Al₂NP (space group R3m, #160), gallium on the aluminum site (4-fold site), 1 in every 26 substituted / DFT (PBEsol) (remark: doubtful: it includes the strain energy of another functional's geometry) / substitution energy: 0.68 eV
InGaTe₂ (space group P-6m2, #187), chlorine on the tellurium site (next to 3 Ga), 1 in every 16 substituted / vdW-DF-cx (remark: doubtful: it includes the strain energy of another functional's geometry) / substitution energy: -0.12 eV
211 MAX phase vanadium aluminum carbide, gallium on the aluminum site, 1 in every 8 substituted / PET-OMAD-S (machine-learned potential) / substitution energy: -0.07 eV
1T-TiSe2 (space group P-3m1), Sc substituting for Ti, under -3.6% of biaxial strain in the (0001) plane, 1 in 9 / MACE-MPA-0 (machine-learned potential) (remark: doubtful: it includes the strain energy of another functional's geometry) / substitution energy: -0.12 eV
Ge₇Si (space group R3, #146), indium on the silicon site, 1 in every 4 substituted / PET-OMAD-S (machine-learned potential) / substitution energy: 0.06 eV
TiNiSi₂ (space group P4/mmm, #123), zirconium on the titanium site, 1 in every 8 substituted / PET-OMat-S (machine-learned potential) / substitution energy: 0.22 eV
B2 MgY, lanthanum on the yttrium site, 1 in every 16 substituted / SevenNet-l3i5 (machine-learned potential) / substitution energy: 0.04 eV
Bi₃SbTe₆, manganese on the bismuth site (site 1 of 3) in a sheet, 1 in every 6 substituted / DFT (PBE) / substitution energy: 0.66 eV
Mo₄SSe₇ (space group P3m1, #156), tungsten on the molybdenum site (site 2 of 4), 1 in every 12 substituted / rev-vdW-DF2 / substitution energy: 0.38 eV
LuScSi₂O₇ (space group C2, #5), cadmium on the scandium site, 1 in every 4 substituted / MACE-MPA-0 (machine-learned potential) / substitution energy: 6.86 eV
InSc₂N₃ (space group Amm2, #38), zinc on the indium site (site 1 of 2), 1 in every 4 substituted / MACE-MPA-0 (machine-learned potential) / substitution energy: 0.33 eV
Ga₂AlAs₃ (space group I-4m2, #119), silicon on the gallium site, 1 in every 10 substituted / SevenNet-l3i5 (machine-learned potential) / substitution energy: 0.81 eV
B2 ruthenium aluminide, germanium on the aluminum site, 1 in every 16 substituted / rev-vdW-DF2 (remark: doubtful: it includes the strain energy of another functional's geometry) / substitution energy: 0.48 eV
GeSi3 (space group Pmc21), In substituting for Ge, 1 in 8 / r2SCAN meta-GGA / substitution energy: 1.17 eV
KNbSe₂ (space group P6₃/mmc, #194), arsenic on the selenium site, -2% biaxial strain in the (0001) plane, 1/16 doping / DFT (PBE) / substitution energy: 1.29 eV
SnGe₂N₄ (space group Imma, #74), oxygen on the nitrogen site (next to 3 Ge and 1 Sn), 1 in every 16 substituted / r2SCAN meta-GGA (remark: doubtful: it includes the strain energy of another functional's geometry) / substitution energy: -1.75 eV
Y₂Al₃SnSi (space group Cm, #8), antimony on the tin site, 1 in every 4 substituted / r2SCAN meta-GGA / substitution energy: -0.28 eV
SnGe₅N₈ (space group R-3m, #166), sulfur on the nitrogen site (next to 4 Ge), 1 in every 16 substituted / SevenNet-0 (machine-learned potential) / substitution energy: 0.59 eV
V₃CN₂ (space group P-3m1, #164), oxygen on the carbon site, 1 in every 4 substituted / r2SCAN meta-GGA (remark: doubtful: it includes the strain energy of another functional's geometry) / substitution energy: -3.08 eV
SiPb (space group P6₃mc, #186), antimony on the lead site, 1 in every 18 substituted / SevenNet-l3i5 (machine-learned potential) / substitution energy: -0.68 eV
Zr₂AlC MAX phase (space group P6₃/mmc, #194), nitrogen on the carbon site, 1 in every 8 substituted / DFT (PBE) (remark: doubtful: it includes the strain energy of another functional's geometry) / substitution energy: -2.26 eV
stolzite (lead tungstate), phosphorus on the oxygen site, 1 in every 16 substituted / r²SCAN+rVV10 (remark: doubtful: it includes the strain energy of another functional's geometry) / substitution energy: 5.91 eV
zinc-blende GaSb (space group F-43m), Cd substituting for Ga, 1 in 16 / PET-MAD-S 1.6+D3(BJ) (machine-learned potential) / substitution energy: 0.47 eV
NbWSe₃Te (space group P3m1, #156), antimony on the selenium site (site 3 of 3), -1% biaxial strain in the (0001) plane, 1/12 doping / PET-OMAD-S (machine-learned potential) (remark: doubtful: it includes the strain energy of another functional's geometry) / substitution energy: 1.48 eV
YSc₃B₈ (space group P6/mmm, #191), carbon on the boron site (site 1 of 2), 1 in every 16 substituted / LAK (remark: doubtful: it includes the strain energy of another functional's geometry) / substitution energy: 0.70 eV
SnGeSSe₃ (space group P3m1, #156), phosphorus on the selenium site (site 3 of 3), 1 in every 12 substituted / DFT-LDA (remark: doubtful: it includes the strain energy of another functional's geometry) / substitution energy: 1.51 eV
CdHgSeTe (space group P3m1), Al substituting for Cd, 1 in 9 / SevenNet-0 (machine-learned potential) / substitution energy: -0.49 eV
ZrTi2N3 (space group P-3m1), Mo substituting for Ti, 1 in 8 / DFT (PBEsol) (remark: doubtful: it includes the strain energy of another functional's geometry) / substitution energy: 3.00 eV
Nb3B2 (space group P4/mbm), P substituting for B, 1 in 12 / DFT (PBE) (remark: doubtful: it includes the strain energy of another functional's geometry) / substitution energy: -0.50 eV
HfO2 (space group Pca21), Nb substituting for Hf, 1 in 8 / DFT (PBE) (remark: doubtful: it includes the strain energy of another functional's geometry) / substitution energy: 4.06 eV
CaZnF₄ (space group Cmmm, #65), aluminum on the calcium site, 1 in every 4 substituted / PET-OMat-S (machine-learned potential) / substitution energy: 2.89 eV
Ta₆AuAg (space group Pm-3, #200), palladium on the silver site, 1 in every 4 substituted / DFT (PBEsol) / substitution energy: -1.56 eV